SevenNet-l3i5 (machine-learned potential) gives the point defect V(Cd)^{0} in cadmium monoxide in Pm-3n, cubic (24-atom cell, Cd-rich) a defect formation energy of 4.00 eV. hybrid DFT (HSE06) gives a neutral Pt-on-Hf antisite in HfPtPd2 in Cmcm (32-atom cell, from the pure elements) (remark: doubtful: it includes the strain energy of another functional's geometry) a defect formation energy of 3.94 eV. DFT (r2SCAN) gives the point defect Al(Fe)^{0} in BaFe2Al9 in P6/mmm, hexagonal (24-atom cell, from the pure elements) (remark: doubtful: it includes the strain energy of another functional's geometry) a defect formation energy of 1.73 eV. DFT-PBEsol gives a neutral Mg vacancy (site 1 of 2) in Mg2CdZn3O6 in Pm (24-atom cell, from the pure elements) a defect formation energy of 8.18 eV.